DFT results

cubic ordered Ga$_{0.75}$Al$_{0.25}$N (P-43m, no. 215), Si-on-Al substitution, 1 in 4 by DFT (PBEsol) -> substitution energy 1.81 eV
tetragonal ordered Hf$_{0.5}$Ti$_{0.5}$O$_2$ (I-4m2, no. 119), Zr-on-Hf substitution, 1 in 5 by DFT (PBE) (remark: doubtful: it includes the strain energy of another functional's geometry) -> substitution energy 0.23 eV
antimonselite (Sb$_2$Se$_3$), I-on-Se substitution (3-fold site), 1 in 24 by DFT (r2SCAN) (remark: doubtful: it includes the strain energy of another functional's geometry) -> substitution energy 0.44 eV
thortveitite-type In$_2$Ge$_2$O$_7$ (C2/m, no. 12), Pb-on-In substitution, 1 in 6 by PBE+D3(BJ) (remark: doubtful: it includes the strain energy of another functional's geometry) -> substitution energy 1.86 eV
β-Si$_3$N$_4$, C-on-N substitution (site 1 of 2), 1 in 24 by DFT (PBEsol) -> substitution energy 3.74 eV
Sb2O5 (C2/c), As substituting for Sb, 1 in 8 by DFT (r2SCAN) (remark: doubtful) -> substitution energy 1.50 eV
tetragonal SnSi$_2$ (I-4m2, no. 119), In-on-Sn substitution, 1 in 10 by DFT (PBE) (remark: doubtful: it includes the strain energy of another functional's geometry) -> substitution energy 0.64 eV
monoclinic ordered Cd$_{0.75}$Zn$_{0.25}$S$_{0.75}$Se$_{0.25}$ (Pm, no. 6), Ag-on-Zn substitution, 1 in 4 by DFT (PBEsol) -> substitution energy 2.19 eV